DFT-PBEsol predicts that a (100)-cut slab of Sc4SiPS2 (about 10 Å thick, with indium in place of the outermost scandium) (remark: doubtful) has a density of states N(E) averaged over approximately EF ± 0.2 eV of 0.206 states/eV per atom.
rSCAN gives SnGe in R3m a density of states N(E) averaged over approximately EF ± 0.4 eV of 0.047 states/eV per atom.
BEEF-vdW predicts that Au_Zn (9-fold site) in Ba2Zn2Al in C2/m, no. 12 (1-in-12 replacement) (remark: doubtful: it includes the strain energy of another functional's geometry) has a substitution energy E_sub of -1.1 eV.
DFT (r2SCAN) predicts that Fe substituting for Pt (next to 8 Co and 4 Pt) in Co4Pt5 in I4/mmm (1 in 15) has a substitution energy E_sub of -0.3 eV.
DFT (r2SCAN) gives KRbU2O6 in Fm-3m a V/N of 16 Å3/atom.
rVV10 predicts that S substituting for O in HHgOF in P212121 (1 in 8) has a substitution energy E_sub of 1.2 eV.
MS-PBEl predicts that the (0001) surface of SnTe2 in P-3m1 (11.4 Å film) has a calculated bandgap energy of 0.0 eV.
DFT-PBEsol gives Zn substituting for Pd in Y2Pd6B in Fm-3m (1 in 24) a substitution energy E_sub of 1.4 eV.